DFT results

Crystal & Space group & System & Theory & Remark & Result \\
\hline
B$_{2}$AsSb & P$\bar{4}$m2 & +2.4% equibiaxial strain in (001) & PBEsol on HSE06 bands + SOC & doubtful & electron mobility averaged over all directions at room temperature 1166 cm²/Vs; average in-plane electron mobility at room temperature (strain plane) 1631 cm²/Vs; μ$_{e}$,⊥(300 K) along the strain-plane normal 235.2 cm²/Vs \\
alpha-Ti & - & - & WC & - & electronic DOS in a window of about ±0.2 eV centered on the Fermi energy 1.050 states/eV per atom \\